DFT results

With LC-ωPBE-D3(BJ)/SMD//B3LYP-D4, we obtain for the aqueous cleavage of the Si-N bond of Si(NH2)3-NHSiH3 (a cluster model of silicon nitride) by water (helped by H3PO4) (3 further explicit waters, etchant at 1 mol/L, associative path) (remark: this method missed its lab check; in ωB97M-V/SMD it lies below a neighboring minimum, so is no barrier from that side) a G(TS2) − G(separated reactants) for H transfer at 25 °C of -13.7 kJ/mol, a ΔG(TS3, 3 H transfers) vs. separated reactants at 25 °C of -19.7 kJ/mol and a ΔG(isolated reactants → H-transfer TS4) at 25 °C of -55.2 kJ/mol.

Calculations on the aqueous cleavage of the Si-Si bond of Si(SiH3)F2-SiH3 (a cluster model of silicon) by F⁻ (3 further explicit waters, etchant at 1 mol/L, associative path) with ωB97M-V/C-PCM//B3LYP-D4 (remark: this method missed its lab check; no saddle was found, so a constrained structure stands in for it) yield a Gibbs energy change from the separated reactants to transition state 2 (Si–Si bond scission) at 25 °C of 36.5 kJ/mol.